Task: estimate the RPBE result for In impurity in the (111) Σ7 twist grain boundary of FCC Cu (solute coverage of one atom per 1.16 nm²) (remark: only its sign in r2SCAN was checked against measurements).
Answer: solute-induced change in the work of separation per solute atom in the Rice-Wang model, lowest-energy site on either fracture surface (negative = embrittling) -0.81 eV

Q: What does DFT-r2SCAN give for Ca at a Σ = 5 (001) twist boundary in bcc Mo (solute coverage of one atom per 0.99 nm²) (remark: only its sign was checked against measurements)?
A: The solute-induced change in the work of separation per solute atom in the Rice-Wang model, lowest-energy site on either fracture surface (negative = embrittling) is -3.48 eV and the areal change in separation energy caused by the solute, for the most favorable site on either fracture surface is -0.56 J/m^2.

Task: estimate the DFT-PBEsol result for interfacial Ni in the Ru(0001)/N-TiN(111) coincidence interface (N-terminated TiN) (A = 1.01 nm² per solute, coincidence lattice of 16:13 surface meshes, azimuthal rotation 13.9°, TiN strained by 0.3% and 0.3%) (remark: the same calculation in r2SCAN missed its lab check; an idealized interface, with no sites tried inside the TiN).
Answer: Δ(2γ_int) per solute atom in the Rice-Wang model, solute on the Ru fracture surface (negative = embrittling) 0.09 eV

Q: What does DFT-PBEsol give for F solute at the hcp Ru Σ7 (0001) twist grain boundary (solute coverage of one atom per 1.33 nm²) (remark: only its sign in r2SCAN was checked against measurements)?
A: The solute-induced change in the work of separation per solute atom in the Rice-Wang model, lowest-energy site on either fracture surface (negative = embrittling) is -3.71 eV.